First-principles data

K₄Pt₅I₆Cl₁₂ [P-1, #2], start: HSE06 / G0W0 from HSE06 / least direct gap by G0W0 from HSE06 3.04 eV / excess of the least direct gap over the band gap by G0W0 from HSE06 0.10 eV
CdSnBr₆ [R-3, #148] / G0W0 from HSE06 / least direct gap by G0W0 from HSE06 2.83 eV / excess of the least direct gap over the band gap by G0W0 from HSE06 0.00 eV
K₂ZnH₂O [Cmcm, #63] / G0W0 from HSE06 / least direct gap by G0W0 from HSE06 5.63 eV / excess of the least direct gap over the band gap by G0W0 from HSE06 0.23 eV
Cs2ZnOF2 [Cmcm] / G0W0 from HSE06 / least direct gap by G0W0 from HSE06 5.29 eV / excess of the least direct gap over the band gap by G0W0 from HSE06 0.00 eV
Si3O6I [R-3m] / G0W0 from HSE06 / least direct gap by G0W0 from HSE06 5.33 eV / excess of the least direct gap over the band gap by G0W0 from HSE06 0.00 eV